{"compound": "hexagonal InNb₃S₆", "space_group": "P6₃/mcm, No. 193", "method": "r2SCAN", "In 5s electron count per atom (filled states)": 1.1, "In 5s-band center vs. E_F (occupied states) [eV]": -5.73, "In 5p electron count per atom (filled states)": 1.4, "Nb 4d electron count per atom (filled states)": 4.2, "S 3p electron count per atom (filled states)": 4.4, "S 3p-band center vs. E_F (occupied states) [eV]": -3.89}
{"compound": "tetragonal Ba₂CuZnO₄", "space_group": "P4/mmm, No. 123", "method": "r²SCAN+U", "Ba 5p electron count per atom (filled states)": 5.9, "DOS-weighted average of E − E_VBM over occupied Ba 5p states [eV]": -11.54, "Cu 3d electron count per atom (filled states)": 9.2, "DOS-weighted average of E − E_VBM over occupied Cu 3d states [eV]": -3.85, "Zn 3d electron count per atom (filled states)": 9.8, "DOS-weighted average of E − E_VBM over occupied Zn 3d states [eV]": -7.29}
{"compound": "tetragonal LaY₂Cu", "space_group": "P4mm, No. 99", "method": "r2SCAN", "La 5d electron count per atom (filled states)": 2.4, "La 5d-band center vs. E_F (occupied states) [eV]": -1.30, "La 4f electron count per atom (filled states)": 0.1, "La 4f-band center vs. E_F (occupied states) [eV]": -1.01, "Y 4d electron count per atom (filled states)": 2.0, "Y 4d-band center vs. E_F (occupied states) [eV]": -1.13}
{"compound": "tetragonal Eu₂RhAl₄Ge₂", "space_group": "I4/mmm, No. 139", "method": "r2SCAN", "Eu 5d electron count per atom (filled states)": 1.8, "Eu 5d-band center vs. E_F (occupied states) [eV]": -2.88, "Eu 4f electron count per atom (filled states)": 6.8, "Eu 4f-band center vs. E_F (occupied states) [eV]": -0.42, "Rh 4d electron count per atom (filled states)": 8.5, "Rh 4d-band center vs. E_F (occupied states) [eV]": -3.34}
{"compound": "orthorhombic La₄PN₂", "space_group": "Cmcm, No. 63", "method": "r2SCAN", "N 2p electron count per atom (filled states)": 3.9, "N 2p-band center vs. E_F (occupied states) [eV]": -2.86}
{"compound": "monoclinic C₂₄H₁₆O₄", "space_group": "C2, No. 5", "method": "r²SCAN+rVV10", "C 2p electron count per atom (filled states)": 2.7, "DOS-weighted average of E − E_VBM over occupied C 2p states [eV]": -4.89, "H 1s electron count per atom (filled states)": 0.7, "DOS-weighted average of E − E_VBM over occupied H 1s states [eV]": -5.48, "O 2p electron count per atom (filled states)": 4.6, "DOS-weighted average of E − E_VBM over occupied O 2p states [eV]": -3.31}
{"compound": "TaIrSi", "space_group": "P21/m", "method": "r2SCAN", "Ta 5d electron count per atom (filled states)": 4.1, "Ta 5d-band center vs. E_F (occupied states) [eV]": -3.18, "Ir 5d electron count per atom (filled states)": 8.0, "Ir 5d-band center vs. E_F (occupied states) [eV]": -3.98, "Si 3p electron count per atom (filled states)": 2.9, "Si 3p-band center vs. E_F (occupied states) [eV]": -4.89}
{"compound": "orthorhombic NiSbTe", "space_group": "Pmn2₁, No. 31", "method": "r2SCAN", "Te 5s electron count per atom (filled states)": 1.9, "Te 5s-band center vs. E_F (occupied states) [eV]": -12.04, "Te 5p electron count per atom (filled states)": 4.2, "Te 5p-band center vs. E_F (occupied states) [eV]": -3.88}
{"compound": "cubic Tl₆TaVS₈", "space_group": "P4̄3m, No. 215", "method": "r²SCAN+rVV10", "Tl 6s electron count per atom (filled states)": 1.8, "DOS-weighted average of E − E_VBM over occupied Tl 6s states [eV]": -3.57, "Tl 6p electron count per atom (filled states)": 1.0, "Ta 5d electron count per atom (filled states)": 3.6, "V 3d electron count per atom (filled states)": 3.7, "DOS-weighted average of E − E_VBM over occupied V 3d states [eV]": -1.72}
{"compound": "UO2(C2O4)·3H2O", "space_group": "P21/c", "method": "r²SCAN+rVV10", "U 6d electron count per atom (filled states)": 1.7, "DOS-weighted average of E − E_VBM over occupied U 6d states [eV]": -3.51, "U 5f electron count per atom (filled states)": 2.6, "DOS-weighted average of E − E_VBM over occupied U 5f states [eV]": -1.69, "H 1s electron count per atom (filled states)": 0.4, "DOS-weighted average of E − E_VBM over occupied H 1s states [eV]": -6.58}
{"compound": "tetragonal Y₄TiIr₅", "space_group": "P4/mmm, No. 123", "method": "r2SCAN", "Y 4d electron count per atom (filled states)": 2.1, "Y 4d-band center vs. E_F (occupied states) [eV]": -2.82, "Ti 3d electron count per atom (filled states)": 2.8, "Ti 3d-band center vs. E_F (occupied states) [eV]": -3.02, "Ir 5d electron count per atom (filled states)": 8.1, "Ir 5d-band center vs. E_F (occupied states) [eV]": -2.70}
{"compound": "orthorhombic Ca₂PtGe", "space_group": "Amm2, No. 38", "method": "r2SCAN", "Pt 5d electron count per atom (filled states)": 9.3, "Pt 5d-band center vs. E_F (occupied states) [eV]": -3.30, "Ge 4s electron count per atom (filled states)": 1.7, "Ge 4s-band center vs. E_F (occupied states) [eV]": -8.61, "Ge 4p electron count per atom (filled states)": 3.8, "Ge 4p-band center vs. E_F (occupied states) [eV]": -2.39}
{"compound": "triclinic C₃₆H₁₆N₄O₂", "space_group": "P1̄, No. 2", "method": "r²SCAN+rVV10", "N 2p electron count per atom (filled states)": 3.3, "DOS-weighted average of E − E_VBM over occupied N 2p states [eV]": -5.06}
{"compound": "hexagonal Ti₃Ir₂In₃", "space_group": "P6̄2m, No. 189", "method": "r2SCAN", "Ti 3d electron count per atom (filled states)": 2.8, "Ti 3d-band center vs. E_F (occupied states) [eV]": -2.35, "Ir 5d electron count per atom (filled states)": 8.0, "Ir 5d-band center vs. E_F (occupied states) [eV]": -3.48, "In 5s electron count per atom (filled states)": 1.1, "In 5s-band center vs. E_F (occupied states) [eV]": -6.45}
{"compound": "tetragonal Pu₂Rh₂In", "space_group": "P4/mbm, No. 127", "method": "r2SCAN", "Pu 6d electron count per atom (filled states)": 2.4, "Pu 6d-band center vs. E_F (occupied states) [eV]": -2.68, "Pu 5f electron count per atom (filled states)": 5.3, "Pu 5f-band center vs. E_F (occupied states) [eV]": -1.24, "Rh 4d electron count per atom (filled states)": 8.3, "Rh 4d-band center vs. E_F (occupied states) [eV]": -2.60}
{"compound": "tetragonal Mn₂Rh₅CuB₂", "space_group": "P4/mbm, No. 127", "method": "r2SCAN", "Mn 3d electron count per atom (filled states)": 5.4, "Mn 3d-band center vs. E_F (occupied states) [eV]": -3.00, "Rh 4d electron count per atom (filled states)": 8.3, "Rh 4d-band center vs. E_F (occupied states) [eV]": -2.85, "Cu 3d electron count per atom (filled states)": 9.7, "Cu 3d-band center vs. E_F (occupied states) [eV]": -2.46}
{"compound": "CsH2PO4", "space_group": "P21", "method": "r2SCAN", "Cs 5p electron count per atom (filled states)": 6.0, "DOS-weighted average of E − E_VBM over occupied Cs 5p states [eV]": -5.74, "H 1s electron count per atom (filled states)": 0.4, "DOS-weighted average of E − E_VBM over occupied H 1s states [eV]": -7.72, "P 3p electron count per atom (filled states)": 1.1, "DOS-weighted average of E − E_VBM over occupied P 3p states [eV]": -5.02}
{"compound": "monoclinic Gd₁₁Y₅O₂₄", "space_group": "C2, No. 5", "method": "r2SCAN", "O 2p electron count per atom (filled states)": 4.9, "DOS-weighted average of E − E_VBM over occupied O 2p states [eV]": -1.51}
{"compound": "Sc2PtAuGe2", "space_group": "P3m1", "method": "r2SCAN", "Ge 4s electron count per atom (filled states)": 1.5, "Ge 4s-band center vs. E_F (occupied states) [eV]": -9.13, "Ge 4p electron count per atom (filled states)": 3.3, "Ge 4p-band center vs. E_F (occupied states) [eV]": -3.28}
{"compound": "tetragonal Ba₄Sr₃", "space_group": "I4/mmm, No. 139", "method": "r2SCAN", "Ba 5p electron count per atom (filled states)": 6.0, "Ba 5p-band center vs. E_F (occupied states) [eV]": -14.78}
{"compound": "monoclinic CaPb₂SnCl₈", "space_group": "P2/m, No. 10", "method": "r²SCAN+rVV10", "Cl 3p electron count per atom (filled states)": 5.5, "DOS-weighted average of E − E_VBM over occupied Cl 3p states [eV]": -2.60}
{"compound": "C6H6Cl2FeN2S2", "space_group": "C2/c", "method": "r²SCAN+rVV10", "H 1s electron count per atom (filled states)": 0.7, "DOS-weighted average of E − E_VBM over occupied H 1s states [eV]": -8.50, "S 3p electron count per atom (filled states)": 3.7, "DOS-weighted average of E − E_VBM over occupied S 3p states [eV]": -5.47, "Cl 3p electron count per atom (filled states)": 5.6, "DOS-weighted average of E − E_VBM over occupied Cl 3p states [eV]": -3.79}
{"compound": "triclinic C₂H₉AsN₄O₄S", "space_group": "P1̄, No. 2", "method": "r²SCAN+rVV10", "C 2p electron count per atom (filled states)": 1.8, "DOS-weighted average of E − E_VBM over occupied C 2p states [eV]": -6.40, "H 1s electron count per atom (filled states)": 0.4, "DOS-weighted average of E − E_VBM over occupied H 1s states [eV]": -7.94, "As 4s electron count per atom (filled states)": 0.6, "DOS-weighted average of E − E_VBM over occupied As 4s states [eV]": -9.83}
{"compound": "HgInSeI", "space_group": "P3m1", "method": "r²SCAN+rVV10", "Hg 5d electron count per atom (filled states)": 9.9, "DOS-weighted average of E − E_VBM over occupied Hg 5d states [eV]": -6.53, "In 5s electron count per atom (filled states)": 1.2, "DOS-weighted average of E − E_VBM over occupied In 5s states [eV]": -5.41, "In 5p electron count per atom (filled states)": 1.7, "Se 4p electron count per atom (filled states)": 4.5}
{"compound": "monoclinic Rb₆AuI₃Cl₂", "space_group": "C2/m, No. 12", "method": "r²SCAN+rVV10", "Rb 4p electron count per atom (filled states)": 6.0, "DOS-weighted average of E − E_VBM over occupied Rb 4p states [eV]": -9.69, "Au 5d electron count per atom (filled states)": 10, "DOS-weighted average of E − E_VBM over occupied Au 5d states [eV]": -1.02, "I 5p electron count per atom (filled states)": 5.7, "DOS-weighted average of E − E_VBM over occupied I 5p states [eV]": -0.75}
{"compound": "tetragonal Sr₂IrZn₃Sn₄", "space_group": "P4̄m2, No. 115", "method": "r2SCAN", "Ir 5d electron count per atom (filled states)": 8.4, "Ir 5d-band center vs. E_F (occupied states) [eV]": -2.19, "Zn 3d electron count per atom (filled states)": 10, "Zn 3d-band center vs. E_F (occupied states) [eV]": -7.82, "Sn 5s electron count per atom (filled states)": 1.6, "Sn 5s-band center vs. E_F (occupied states) [eV]": -7.64}
{"compound": "monoclinic Pd₂OF₃", "space_group": "Pm, No. 6", "method": "r2SCAN", "Pd 4d electron count per atom (filled states)": 8.2, "Pd 4d-band center vs. E_F (occupied states) [eV]": -3.06, "O 2p electron count per atom (filled states)": 4.7, "O 2p-band center vs. E_F (occupied states) [eV]": -4.26, "F 2p electron count per atom (filled states)": 5.6, "F 2p-band center vs. E_F (occupied states) [eV]": -5.31}
{"compound": "rhombohedral LaNiIr₂", "space_group": "R3̄m, No. 166", "method": "r2SCAN", "Ir 5d electron count per atom (filled states)": 7.9, "Ir 5d-band center vs. E_F (occupied states) [eV]": -2.90}
{"compound": "tetragonal Cs₅PtO₂Se", "space_group": "P4/mmm, No. 123", "method": "r²SCAN+rVV10", "Cs 5p electron count per atom (filled states)": 5.9, "DOS-weighted average of E − E_VBM over occupied Cs 5p states [eV]": -9.91, "Pt 5d electron count per atom (filled states)": 8.6, "DOS-weighted average of E − E_VBM over occupied Pt 5d states [eV]": -2.83, "O 2p electron count per atom (filled states)": 5.2, "DOS-weighted average of E − E_VBM over occupied O 2p states [eV]": -3.47}
{"compound": "V4FePt5", "space_group": "P4/mmm", "method": "r2SCAN", "V 3d electron count per atom (filled states)": 3.9, "V 3d-band center vs. E_F (occupied states) [eV]": -1.94, "Fe 3d electron count per atom (filled states)": 6.5, "Fe 3d-band center vs. E_F (occupied states) [eV]": -3.22, "Pt 5d electron count per atom (filled states)": 8.9, "Pt 5d-band center vs. E_F (occupied states) [eV]": -4.40}
{"compound": "hexagonal Sc₃RhPt₂Ga₃", "space_group": "P6̄2m, No. 189", "method": "r2SCAN", "Ga 4s electron count per atom (filled states)": 1.2, "Ga 4s-band center vs. E_F (occupied states) [eV]": -6.75, "Ga 4p electron count per atom (filled states)": 2.4, "Ga 4p-band center vs. E_F (occupied states) [eV]": -2.91}
{"compound": "triclinic C₁₅H₁₂AgF₃N₄O₃S", "space_group": "P1̄, No. 2", "method": "r²SCAN+rVV10", "N 2p electron count per atom (filled states)": 3.9, "DOS-weighted average of E − E_VBM over occupied N 2p states [eV]": -5.07, "H 1s electron count per atom (filled states)": 0.6, "DOS-weighted average of E − E_VBM over occupied H 1s states [eV]": -6.58, "S 3p electron count per atom (filled states)": 1.4, "DOS-weighted average of E − E_VBM over occupied S 3p states [eV]": -7.03}